First-principles data

Compound & Symmetry & System & Functional & Remark & E$_{surf}$ [J/m²] \\
\hline
(110) Au5 Cs4 K1 surface & P4/mmm & 11.7 Å thick film & HSE06 & doubtful: it includes the strain energy of another functional's geometry & 0.14 \\
(100) Ag3 Cu4 surface & I4/mmm & 7.1 Å thick film & HSE12s & doubtful: it includes the strain energy of another functional's geometry & 1.05 \\
Cs2UI6 & P-3m1 & (10-10) surface, 14.3 Å film & PET-OMat-S (machine-learned potential) & - & 0.04 \\
(11$\bar{2}$0) C1 Si4 surface & R$\bar{3}$m & 5.2 Å thick film & HSE06 & doubtful: it includes the strain energy of another functional's geometry & 1.14 \\
(100) C1 Ge2 Mn2 Zr2 surface & I4/mmm & 7.6 Å thick film & PBEsol & - & 2.11 \\
L12 YPd3 & Pm-3m & (111) surface, 11.7 Å film & LDA & doubtful: it includes the strain energy of another functional's geometry & 1.75 \\
(100) Ruddlesden–Popper NaLaTiO$_{4}$ surface & - & 3.7 Å thick film & AM05 & doubtful: it includes the strain energy of another functional's geometry & 0.74 \\
(10$\bar{1}$0) Au1 Cu1 O2 surface & P6$_{3}$/mmc & 7.7 Å thick film & PBEsol & - & 0.36 \\
(11$\bar{2}$0) WC-type ZrSe surface & - & 5.3 Å thick film & PBEsol & - & 1.49 \\
(010) double perovskite Sr$_{2}$YSbO$_{6}$ surface & - & 11.7 Å thick film & MACE-MPA-0 (machine-learned potential) & - & 1.18 \\
(110) Pt1 Ta1 Zn2 surface & P4mm & 8.0 Å thick film & HSE03+SOC & doubtful: it includes the strain energy of another functional's geometry & 1.76 \\
YScInN3 & P4/nmm & (100) surface, 5.0 Å film & r2SCAN & - & 2.48 \\
(11$\bar{2}$0) C1 Hf1 Zr1 surface & P3m1 & 8.2 Å thick film & PBEsol & - & 2.51 \\
(100) Al3 Ge2 Sc2 surface & C2/m & 4.8 Å thick film & HSE06 & doubtful: it includes the strain energy of another functional's geometry & 1.24 \\
cesium tribromocuprate(II) (CsCuBr$_{3}$) & I4/mmm & (100) surface, 11.0 Å thick film & PBEsol & - & 0.13 \\
(110) Al2 As1 Sb1 surface & Amm2 & 7.7 Å thick film & HSE06 & doubtful: it includes the strain energy of another functional's geometry & 0.17 \\
(11$\bar{2}$0) Al2 As2 B1 P1 surface & P3m1 & 3.7 Å thick film & HISS+SOC & doubtful: it includes the strain energy of another functional's geometry & 0.44 \\
(010) N2 O1 Ta1 Y1 surface & Pmc2$_{1}$ & 12.2 Å thick film & AM05 & doubtful: it includes the strain energy of another functional's geometry & 0.87 \\
(010) Hg1 Na1 Se1 surface & C2/m & 5.4 Å thick film & PBEsol & - & 0.22 \\
(100) Ge2 Mn2 Zr1 surface & I4/mmm & 3.8 Å thick film & r2SCAN & - & 1.51 \\
(11$\bar{2}$0) Cs1 La1 Te2 surface & R$\bar{3}$m & 11.7 Å thick film & PET-OMat-S+D3(BJ) (machine-learned potential) & - & 0.53 \\
(11$\bar{2}$0) Al2 Ir1 La1 surface & R3m & 4.4 Å thick film & MACE-MPA-0 (machine-learned potential) & - & 1.10 \\
(10$\bar{1}$1) Ni1 Si1 Ta1 surface & R$\bar{3}$m & 9.9 Å thick film & HSE06 & doubtful: it includes the strain energy of another functional's geometry & 2.37 \\
(110) Al5 Co1 Pd4 surface & P4/mmm & 4.2 Å thick film & r2SCAN & doubtful & 1.50 \\